formula	system	theory	adsorption energy (E_ads) of H2O [eV]
thortveitite (Sc2Si2O7)	(110) slab	r2SCAN meta-GGA	-1.18